Calculations on the •As(Ga2As) dangling bond near the Al$_{2}$O$_{3}$/GaAs(001) interface with As termination (1.2 Å into the GaAs from interface 1, the upper As-terminated (001) face of GaAs against Al2O3, total charge 0, reaction: among the atoms of As• + HCl, a step that breaks Cl-H and forms As-H) with HSE06 (remark: one path at one site in one model; a more direct path may be much lower; not checked against measurements) yield an energy of the transition state relative to the neutral passivated site alone and a free H atom of -1.12 eV.